First-principles data

MoCl5 on 2×1-reconstructed Si0.5Ge0.5(100) with both atoms of each dimer capped by one Cl, 0.82 intact molecules per nm² by r2SCAN+rVV10 (remark: one random arrangement of the alloy) => deformation energy of the surface 0.03 eV, deformation energy of the adsorbate 0.07 eV, interaction energy of the deformed adsorbate and surface -0.51 eV, nonlocal dispersion term of the adsorption energy -0.34 eV, zero-point energy change on adsorption 0.02 eV, highest harmonic wavenumber of the adsorbate 463 cm-1
the gas-phase reaction MoCl → Mo + Cl by a collision-limit estimate on r2SCAN-D4//PBE0-D3(BJ) (remark: not checked against measurements) => log10 of an upper bound on the high-pressure rate constant in s⁻¹ (200 °C) -26.2, log10 of an upper bound on the high-pressure rate constant in s⁻¹ (300 °C) -19.1, log10 of an upper bound on the high-pressure rate constant in s⁻¹ (400 °C) -14.1
(La, P)-codoped t-HfO2 (P42/nmc) with dopants on 9.38% and 9.38% of cation sites, respectively, stress-free, Hf26La3P3O64 SQS supercell, one configuration by r2SCAN+rVV10 (remark: the tetragonal cell is distorted, and is tetragonal only on average) => density 9.363 g/cm³, effective polar phonon frequency 241 cm-1
non-crystalline HfO2 with 6.7 surface OH groups per square nanometer, reaction [C11H19O2]* + HfCp(NMe2)3 → NMe2* + [C11H19O2]Hf(C5H5)(NMe2)2* (HfCp(NMe2)3 = (cyclopentadienyl)tris(dimethylamido)hafnium) at a full inhibitor layer of 2,2,6,6-tetramethyl-3,5-heptanedione (enol) (bound by Hthd + OH* → C11H19O2* + H2O; 1.7 per nm²), less one molecule per cell,, slab cell with a surface area of 1.19 nm² by HSE06-D3(BJ)//r2SCAN+rVV10 (remark: not checked against measurements; a product has no bond to the surface, and might desorb; one patch of a glass that a learned potential made) => reaction energy (from the separated reactants to the adsorbed products) -0.77 eV
gas-phase reaction BMe2(StBu) → BMe2 + StBu by a collision-limit estimate on r2SCAN-D4//PBE0-D3(BJ) (remark: not checked against measurements) => log10 of an upper bound on the high-pressure rate constant in s⁻¹ (200 °C) -26.3, log10 of an upper bound on the high-pressure rate constant in s⁻¹ (300 °C) -18.3, log10 of an upper bound on the high-pressure rate constant in s⁻¹ (400 °C) -12.6
reaction (MeCp)* → cyclo[C(CH2)CHCHCHCH]* + H* on Si-terminated PtSi(011) (axes b < a < c) by RPBE//rev-vdW-DF2 (remark: the barrier may be too low, as DFT didn't follow the whole path) => activation barrier from the adsorbed reactant 0.88 eV
thermal ALD, film: Mo3Si, starting surface: Mo3Si(110), Si-terminated, pulse sequence: Mo(CO)6, Si2Cl6, H2, doses: 10 Pa for 2 s then 100 Pa for 10 s then 100 Pa for 10 s, with 5 s purges by a mean-field microkinetic model on RPBE//rev-vdW-DF2 (worse than guessing on published processes) (remark: this model missed its lab check; growth from the precursor alone may be false; the model has no sink for the precursor's carbon, so any that stays limits growth; no growth of Mo3Si; that may be false, as this functional puts deposition too far uphill) => net Mo growth per cycle (400 °C) 0.00 atoms/nm², net Si growth per cycle (400 °C) 0.00 atoms/nm²
amorphous InGaZnO4 (cooled at 3 K/ps), O atom (bonded to 1 In, 1 Ga and 1 Zn; 2.69 Å from the defect) at interstitial H (charge -1; as H on metal; nearest metals Ga at 1.6 Å, Zn at 1.8 Å, Zn at 2.5 Å, Ga at 2.6 Å and Zn at 2.7 Å) by LAK on r2SCAN geometries (remark: such values missed their lab check; a learned potential made the glass; usually not the lowest form at this charge) => quadrupole coupling C_Q of ¹⁷O 4.11 MHz
reaction SiC* → C* + Si* on Si-terminated NiSi2(111) by optB88-vdW//rev-vdW-DF2 (remark: the same calculation in rev-vdW-DF2 missed its lab check; the surface itself rearranges) => activation barrier from the adsorbed reactant 0.91 eV
bixbyite In2O3, defect pair of N substituting for O and Si substituting for In, charge +3, C1 symmetry, atom: the defect's Si, with 4 O and 1 N as neighbours by r2SCAN => single-atom (Einstein) wavenumber (stiffest axis, with all other atoms held) 586 cm-1, single-atom (Einstein) wavenumber (middle axis, with all other atoms held) 582 cm-1, single-atom (Einstein) wavenumber (softest axis, with all other atoms held) 392 cm-1
one H2 molecule on free-standing graphene with a divacancy whose 4 rim atoms are replaced by N by HSE06-D3(BJ) on r2SCAN+rVV10 geometries (remark: r2SCAN+rVV10 missed its lab check on the few such cases measured; the molecule can also react with the sheet) => adsorption energy (in its physisorption well, negative if bound) -0.108 eV
fluorinated bixbyite Y2O3(111) with 3.1 F/nm², ligand transfer F* + Si(CH3)4 → CH3* + SiF(CH3)3, which hands CH3 to a top Y atom (originally bonded to 3 O and 3 F), A = 1.94 nm² per surface cell by RPBE//r2SCAN+rVV10 (remark: not checked against measurements) => adsorption energy before reaction (negative if bound) 0.24 eV, reaction energy (from the separated reactants to the separated products) 1.51 eV, reaction energy (from the separated reactants to the adsorbed products, before desorption) 1.41 eV, desorption energy of the gaseous product 0.10 eV
OSG network (SiCOH) of composition Si22C22O33H66 with as many CH3 groups as silicon atoms, reaction Si-CH3 + H2O → Si-OH + CH4 of one molecule with one Si-CH3 bond, attack on Si bonded to 3 O and 1 C, cleaving one typical 1.84 Å bond to C that carries 3 H and 1 Si, at 109°, 111° and 113° to that bond by r2SCAN on r2SCAN+rVV10 geometries (remark: barely checked against measurements; the glass is a bond-switching model; probably about 0.2 eV too low, to judge by coupled cluster on molecules) => transition-state energy (relative to the free gas and the empty glass) 2.01 eV, activation barrier (from the molecule's lowest state beside the bond) 1.96 eV
unpassivated silicon (100) in the p(2×2) tilted-dimer structure, C atom (bonded to H and 2 C, and to Si of the surface; one of 2 alike) of intact adsorbed pyrrole, adsorbed at an areal density of 0.85/nm² by HSE06 ΔSCF on r2SCAN+rVV10 geometries (remark: not checked against measurements) => core-level C 1s binding-energy shift (relative to C bonded to H and 2 C in gaseous pyrrole) -0.80 eV
oxidation of the Ge-Sn bond in the GeSn cluster model GeF3-SnH3 by aqueous peracetic acid, explicit solvation by 3 extra waters, 1 molar etchant, oxidation in more than one elementary step by LC-ωPBE-D3(BJ)/SMD//B3LYP-D4 (remark: this method missed its lab check) => Gibbs energy of the fourth transition state relative to the separated reactants (Sn-O forms and Sn-O breaks, 25 °C) 40.0 kJ/mol, Gibbs energy of the fourth intermediate relative to the separated reactants (with the bond broken and nothing in its place, 25 °C) 37.8 kJ/mol, Gibbs energy of the fifth transition state relative to the separated reactants (Ge-O forms and O-O breaks, 25 °C) 109.1 kJ/mol, Gibbs energy of the product complex relative to the separated reactants (25 °C) -377.1 kJ/mol
clean (110) surface of molybdenum, Mo atom (in Cl4Mo; bonded to 4 Cl, and to 3 Mo of the surface) of the adsorbed product of the step MoCl5 → MoCl4* + Cl*, adsorbed at an areal density of 0.89/nm² by r2SCAN ΔSCF on r2SCAN+rVV10 geometries (remark: not checked against measurements; the product may have lower forms; less sure for a transition metal in a compound) => core-level Mo 3d5/2 binding-energy shift (relative to Mo bonded to 6 C in gaseous hexacarbonylmolybdenum, after adding the adsorbate-free surface's work function) -2.41 eV, initial-state part of the Mo 3d5/2 shift (relative to Mo bonded to 6 C in gaseous hexacarbonylmolybdenum, after adding the adsorbate-free surface's work function) 0.68 eV, final-state (screening) part of the Mo 3d5/2 shift (relative to Mo bonded to 6 C in gaseous hexacarbonylmolybdenum, after adding the adsorbate-free surface's work function) -3.09 eV